Simulation summary

rVV10+SOC run on V2SSeTe2 (P3m1, trigonal) finished: magnetic moment = 0.4 μB/atom
SevenNet-l3i5 (machine-learned potential) run on SrY2Al9 (R-3m, rhombohedral) finished: shear modulus (Hill average) = 18.69 GPa, Young's modulus (Hill average) = 51.16 GPa, elastic constant C11 = 87.78 GPa, elastic constant C12 = 54.98 GPa, elastic constant C13 = 48.63 GPa, elastic constant C33 = 105.2 GPa
HSE12 run on RbPBr6 (C2/m, monoclinic), in the RbPCl6 lattice (remark: doubtful) finished: theoretical smallest direct gap = 2.004 eV
PBEsol run on Ti2InSb3 (P-4m2, tetragonal) finished: theoretical band gap = 0.0 eV
MACE-MPA-0 (machine-learned potential) run on Hf2TiMnAl3 (P6mm, hexagonal), uniaxial strain ∥ [11-20]: -2% (remark: without LO-TO splitting) finished: highest zone-center phonon = 409 cm-1
PBEsol run on LaRu2Sb2 (I4/mmm, tetragonal) finished: formation energy = -0.5 eV/atom
PBEsol+DMFT run on Ti2MoTe6 (C2/m, monoclinic) finished: largest lasting moment of a d shell in the paramagnet = 0.684 μB, largest instantaneous moment of a d shell = 1.939 μB, mass enhancement of the quasiparticles = 1.343
MACE-MPA-0 (machine-learned potential) run on RbKNaSb (F-43m) finished: shear modulus (Hill average) = 4.95 GPa, Young's modulus (Hill average) = 13.18 GPa, elastic constant C11 = 21.78 GPa, elastic constant C12 = 8.58 GPa, elastic constant C44 = 4.08 GPa, Poisson's ratio (Hill average) = 0.331
MACE-MPA-0 (machine-learned potential) run on Mg4PdAu3Al2 (C2, monoclinic) finished: bulk modulus = 81 GPa
r²SCAN run on Ti3ReNi2 (P4/mmm, tetragonal), uniaxial strain ∥ [100]: -1.5% finished: lowest optical phonon at the zone centre (negative if imaginary) = 100.3 cm⁻¹
PBEsol run on Mg3In2O6 (R3m) finished: static dielectric constant = 12
HSE06+D3(BJ) run on ZnCdAl2I8 (P1, triclinic) finished: formation energy = -0.9 eV/atom
HSE06 run on Sc6Ga2N (Fm-3m, cubic), biaxial ε_∥ = -0.5%, (001) plane finished: density of states within about 0.2 eV of the Fermi level = 0.770 states/eV per atom
rVV10 run on β-gold monoselenide (C2/m, monoclinic) finished: density of states within about 0.2 eV of the Fermi level = 0.127 states/eV per atom
r²SCAN run on Sc2HfCu (P4/mmm, tetragonal), uniaxial strain ∥ [001]: -1% finished: volume = 20 Å³/atom
HSE06 run on L12 FePd3, P = 2.5 GPa finished: lowest optical phonon at the zone centre (negative if imaginary) = 137.7 cm⁻¹
EAM (force field) run on WCu5 (R32, rhombohedral) finished: lowest optical phonon at the zone centre (negative if imaginary) = -31.71 cm⁻¹
rev-vdW-DF2 run on TaTiSi (P-62m) finished: volume = 16 Å³/atom
PBEsol run on HfGe4SiN8 (R3m) finished: volume = 10 Å³/atom
PBEsol run on BeCu2SnSe2S2 (C2, monoclinic) (remark: doubtful: the gap is so narrow that the bands may be inverted) finished: hole mass (harmonic mean over directions) = 0.175 m_e
HSE06 run on Pb6STe5 (C2/m, monoclinic) (remark: doubtful) finished: hole mass (harmonic mean over directions) = 0.118 m_e
PBEsol run on Sr2CuGa (R3m, rhombohedral) finished: resistivity at 300 K = 47 μΩ cm
PBEsol run on In5As4Sb (R3m, rhombohedral) finished: formation energy = -0.2 eV/atom
r²SCAN run on CdMnS2 (Pmm2, orthorhombic) (remark: not the ground state) finished: magnetic moment = 1.2 μB/atom
HSE06 run on PtPd (Pmmn, orthorhombic) finished: theoretical band gap = 0.0 eV
r²SCAN run on Mg2Cd3S5 (R-3m, rhombohedral), biaxial ε_∥ = +2%, (10-10) plane finished: volume = 20 Å³/atom
r²SCAN run on PdAuIn4 (P4/mmm) finished: density of states within about 0.2 eV of the Fermi level = 0.315 states/eV per atom, Drude plasma energy (mean over directions) = 7.576 eV, Drude plasma energy (in the basal plane) = 7.653 eV, Drude plasma energy (along c) = 7.419 eV, resistivity times mean free path, ρλ (mean over directions) = 10.79 10⁻¹⁶ Ω m², resistivity times mean free path, ρλ (in the basal plane) = 10.60 10⁻¹⁶ Ω m²
MACE-MPA-0 (machine-learned potential) run on Sn2PbSi (C2/m, monoclinic) finished: shear modulus (Hill average) = 9.20 GPa, Young's modulus (Hill average) = 25.51 GPa, highest zone-centre vibration of the computed cell = 290.9 cm⁻¹, Poisson's ratio (Hill average) = 0.386, longitudinal speed of sound in a polycrystal = 2.868 km/s, transverse speed of sound in a polycrystal = 1.235 km/s
r²SCAN run on Al6MoWCo4 (I4/mmm, tetragonal) finished: lowest optical phonon at the zone centre (negative if imaginary) = 115.2 cm⁻¹
r²SCAN run on BaAgZn2Ga (Imm2, orthorhombic), P = 2 GPa finished: volume = 22 Å³/atom
BEEF-vdW run on Pt3ZrS5Te3 (P3m1, trigonal) finished: formation energy = -0.5 eV/atom
LDA run on InGaTe2 (P4/mmm, tetragonal) finished: theoretical band gap = 0.0 eV